Calculated properties

the hexagonal Al$_3$As$_2$Sb(10-10) surface (P6$_3$mc) (10.7 Å thin film) was studied in r2SCAN+rVV10, where its CBM depth below vacuum equals 3.84 eV.
A free-standing 2D crystal of trigonal AlSCl (P3m1) (1L nanosheet) was studied in vdW-DF-C09 (remark: doubtful), where its CBM depth below vacuum equals 4.11 eV.
The (001) face of cubic YFeF$_6$ (yttrium iron fluoride) (Fm-3m) (4.1 Å thin film) was studied in r2SCAN, where its CBM depth below vacuum equals 5.14 eV.
Experiment gives Rb2Te (phase not stated) an electron affinity of 0.5 eV. the α-rubidium telluride(010) surface (8.2 Å thin film) was studied in HISS, where its CBM depth below vacuum equals 1.63 eV.
the monoclinic Tl$_2$ReCl$_2$Br$_4$(001) surface (C2/m) (5.9 Å thin film) was studied in optB88-vdW (remark: not the ground state), where its CBM depth below vacuum equals 4.93 eV.
the monoclinic Cd$_3$Hg$_2$S$_3$Se$_2$(100) surface (C2) (9.4 Å thin film) was studied in PBEsol, where its CBM depth below vacuum equals 4.66 eV.
Within HSE06, the orthorhombic Hf$_2$N$_2$Se(010) surface (Immm) (12.3 Å thin film) is found to have a CBM depth below vacuum of 2.66 eV.
Within PBEsol, the orthorhombic SnSi$_4$C$_2$Ge$_3$(100) surface (Imm2) (7.0 Å thin film) is found to have a CBM depth below vacuum of 4.42 eV.
Within HSE06, the (100) surface of Cs2PtHgBr6 (I4/mmm) (3.9 Å film) is found to have a CBM depth below vacuum of 3.77 eV.
Within HSE06, the δ-Y$_4$Zr$_3$O$_{12}$(0001) surface (8.8 Å thin film) is found to have a CBM depth below vacuum of 1.63 eV.
Within rVV10, a free-standing 2D crystal of monoclinic MnGeCl$_4$ (C2/m) (number of layers: 2) is found to have a CBM depth below vacuum of 4.59 eV.
Within HSE06+D3(BJ), a free-standing 2D crystal of monoclinic ZrSnS$_4$ (zirconium tin sulfide) (C2/m) (1L nanosheet) is found to have a CBM depth below vacuum of 5.10 eV.
Within r2SCAN, the wolframite nickel tungstate(010) surface (16.9 Å thin film) (remark: not the ground state) is found to have a CBM depth below vacuum of 6.09 eV.
Within HSEsol, the (10-10) face of trigonal Ag$_2$Cr$_2$TiSe$_6$ (silver chromium titanium selenide) (P-31m) (16.3 Å thin film) (remark: doubtful: this k-mesh is coarse for a metal) is found to have a CBM depth below vacuum of 4.92 eV.
the tetragonal BaHAt(100) surface (P4/nmm) (14.2 Å thin film) was studied in HSE06, where its CBM depth below vacuum equals 1.44 eV.
Within PBEsol, the (11-20) surface of Rb2YScS4 (P-3m1) (3.9 Å film) is found to have a CBM depth below vacuum of 2.42 eV.